{"formula": "As4O2SeS3", "sg": "Cm, #8", "xc": "DFT-LDA", "hole mass (harmonic mean over directions) [m_e]": 0.932}
{"formula": "KGeH3 (potassium germyl)", "sg": "P21/m, #11", "xc": "r2SCAN+D3(BJ)", "hole mass (harmonic mean over directions) [m_e]": 1.123}
{"formula": "Sr2ZnNBi", "sg": "P21/m, #11", "xc": "r2SCAN meta-GGA", "hole mass (harmonic mean over directions) [m_e]": 0.115}
{"formula": "AuAlGeSe4", "sg": "C2", "xc": "TM", "hole mass (harmonic mean over directions) [m_e]": 1.262}
{"formula": "Rb2ZrCl4Br2", "sg": "I4/m, #87", "xc": "DFT-LDA", "remark": "doubtful", "hole mass (harmonic mean over directions) [m_e]": 2.224}
{"formula": "La4H3FCl8", "sg": "Imm2, #44", "xc": "r2SCAN+D3(BJ)", "remark": "doubtful", "hole mass (harmonic mean over directions) [m_e]": 4.180}
{"formula": "Bi3InSe6", "sg": "Cmc21, #36", "xc": "PBEsol+D3(BJ)", "hole mass (harmonic mean over directions) [m_e]": 0.442}
{"formula": "HfPt3S8", "sg": "C2/m, #12", "case": "freestanding sheet, 1 layer", "xc": "HSE06+D3", "remark": "doubtful", "hole mass (harmonic mean over directions) [m_e]": 0.942}
{"formula": "HfSiO4", "sg": "I41/amd", "xc": "r2SCAN meta-GGA", "hole mass (harmonic mean over directions) [m_e]": 2.287}
{"formula": "ordered AlP0.4Sb0.6", "sg": "R3m, #160", "xc": "DFT-LDA", "remark": "doubtful: the gap is so narrow that the bands may be inverted", "hole mass (harmonic mean over directions) [m_e]": 0.219}
{"formula": "MgPbS2", "sg": "R-3m", "xc": "N12", "hole mass (harmonic mean over directions) [m_e]": 0.367}
{"formula": "Tl2InN3O6", "sg": "C2, #5", "xc": "vdW-DF", "remark": "doubtful", "hole mass (harmonic mean over directions) [m_e]": 2.793}